{"formula": "Ruddlesden-Popper phase Sr3Zr2O7", "case": "(001) film at 0% biaxial strain, space group Cmc21, the ideal Ruddlesden-Popper cell's axes a ≤ b", "xc": "DFT-LDA", "remark": "the same calculation in r2SCAN+rVV10 missed its lab check; r2SCAN+rVV10 missed a lab check of how strain shifts anatase's soft mode", "soft-mode frequency along a [cm-1]": 95, "soft-mode frequency along b [cm-1]": 95, "soft-mode share of the ionic permittivity along a": 0.12, "soft-mode share of the ionic permittivity along b": 0.12}
{"formula": "SiO2 (amorphous, 4.1 surface F per nm²)", "case": "N atom (bonded to 3 C, and to Si of the surface) of intact adsorbed NMe3, coverage 0.69 per nm²", "xc": "r2SCAN ΔSCF on r2SCAN+rVV10 geometries", "remark": "its lab check passed, but had no case like this; one small patch, and a learned potential made the glass; the surface is metastable, as it has a lower form", "core-level N 1s binding energy (from the vacuum level of the adsorbate-free surface, calibrated to one measured line) [eV]": 406.71}
{"formula": "hydrolytic Si–O bond scission by water alone in aqueous SiF3-OHf(OH)3 (a molecular model of hafnium silicate)", "case": "3 further explicit waters, in pure water, associative path", "xc": "PBE0-D3(BJ)/SMD//B3LYP-D4", "remark": "this method missed its lab check; in ωB97M-V/SMD it lies below a neighboring minimum, so is no barrier from that side; includes the metal's uptake of water; the metal may hold too few waters; forms with a further bridge, which can be much lower, were left out", "Gibbs energy of the fourth transition state relative to the separated reactants (H transfer, 25 °C) [kJ/mol]": -12.7}
{"formula": "wurtzite gallium nitride", "case": "vacancy–In complex (V_Ga–In_Ga), net spin 2 μB at charge -1 and 1 μB at charge -2, in a metastable form at charge -2", "xc": "HISS", "remark": "this method missed its lab check", "transition level above valence band (-1/-2) [eV]": 2.30, "transition level below conduction band (-1/-2) [eV]": 1.76}
{"formula": "3C-SiC", "sg": "F-43m", "case": "Fe on Si's site, 3C polytype, charge +1, spin 1/2, about D2d symmetry, nucleus: C with 4 Si at 1.89 Å, 4.74 Å from the atom with the most spin, mean of 8 alike", "xc": "r2SCAN on HSE06 geometries", "remark": "the ground state is unsure; may be spin-contaminated", "net spin on the atom (in its Voronoi cell) [electrons]": -0.006}
{"formula": "InP", "sg": "F-43m", "case": "ordered alloy with Ga on 1 of 8 In sites, neutral In7GaP8 cell of symmetry F-43m", "xc": "r²SCAN", "remark": "good to about 1 Å³", "volume change per Ga atom (from the pure host) [Å³]": -11.6}
{"formula": "indium zinc oxide (amorphous, 2 In per 1 Zn)", "case": "O atom (bonded to 3 In; 2.63 Å from the defect) at an O vacancy (charge 0; the missing O was bonded to 4 In; nearest metals In at 1.7 Å, In at 2.4 Å, In at 2.5 Å, In at 2.8 Å and Zn at 3.7 Å)", "xc": "r²SCAN", "remark": "not checked against measurements; a learned potential made the glass; includes a lasting rearrangement of the glass; with the core hole its sign may differ", "initial-state O 1s binding-energy shift (relative to its element's mean in the defect-free film) [eV]": 0.20, "initial-state O 1s binding-energy shift (relative to the same atom without the defect) [eV]": 0.48}
{"formula": "isolated slab with 6 metal-atom layers built from bulk P42/nmc Hf0.5Zr0.5O2 in the (101) orientation", "case": "indexed on a 3.6 × 3.6 × 5.2 Å cell, Hf and Zr in alternate planes, with 2 H2O taken up on each face, doped with 2 Y for Hf and 1 O vacancy per 45 Å² cell, dopants in the second cation layer at the face with the higher vacuum level before doping", "xc": "one-shot HSE06 on r2SCAN+rVV10 orbitals and geometries", "remark": "not checked against measurements", "solution energy (taking up bixbyite Y2O3 and giving off monoclinic HfO2) [eV per Y]": -0.376}
{"formula": "reaction Ir(MeCp)(chd)* → Ir(cyclo[C(CH2)CHCHCHCH])(chd)* + H* on Ir(211) precovered with 7.7 NH per nm²", "case": "1.82 nm² cell, chd: 1,3-cyclohexadiene", "xc": "rev-vdW-DF2", "C-H distance in the transition state (breaking bond) [Å]": 1.31, "magnitude of the transition state's imaginary frequency (rigid slab) [cm-1]": 377, "net Bader charge on the adsorbate in the transition state [e]": 0.07, "zero-point correction to the forward barrier [eV]": -0.12}
{"formula": "low-density a-InGaZnO4 (ρ = 4.75 g/cm³)", "case": "Ga atom (bonded to 4 O; 3.07 Å from the defect) at an O vacancy (charge 0; the missing O was bonded to 2 In and 1 Ga; nearest metals Ga at 1.4 Å, In at 2.0 Å, In at 2.0 Å, Ga at 3.1 Å and Zn at 3.1 Å)", "xc": "r²SCAN", "remark": "not checked against measurements; a learned potential made the glass; with the core hole its sign may differ", "initial-state Ga 1s binding-energy shift (relative to its element's mean in the defect-free film) [eV]": 0.08, "initial-state Ga 1s binding-energy shift (relative to the same atom without the defect) [eV]": -0.32}
{"formula": "(110) surface of germanium with every outermost atom terminated by a single hydrogen atom", "case": "etch step (*Ge)(*GeH)GeF2 + H2O(g) → (*Ge)GeF2(OH) + *GeH2 (H2O breaking the Ge-Ge chain bond; once the site has reacted with 1 HF), 1.36 nm² cell", "xc": "RPBE//r2SCAN+rVV10", "remark": "r2SCAN+rVV10 missed its lab check on barriers", "activation barrier (from the adsorbed state) [eV]": 1.77, "transition-state energy (relative to the separated reactants) [eV]": 1.73, "reverse barrier [eV]": 0.73}
{"formula": "Bi/K co-doped perovskite CaTiO3 (1 Bi_Ca + 1 K_Ca per 8 f.u.)", "case": "lowest arrangement found, stress-free, space group Pmm2, pseudocubic axes a ≤ b ≤ c", "xc": "r2SCAN+rVV10", "remark": "not checked against measurements; the perovskite cell's tilts and polarity may come from its cation order; functionals give different space groups; the cell is polar, so this may be a frozen ferroelectric's response; includes local shifts around the defects", "ionic polarization from formal charges [μC/cm²]": 36.5}